Calculated properties

RbMnO<sub>2</sub> [P-1, No. 2], substitutional nitrogen on the oxygen site (N<sub>O</sub>) (site 4 of 6), 1 out of 12 | DFT-r2SCAN (remark: not the ground state) | lattice constant a 6.563 Å | lattice constant b 7.719 Å | lattice constant c 8.490 Å | mean distance from the doped site to its 2 nearest neighbours 1.902 Å | change in volume per atom -0.204 %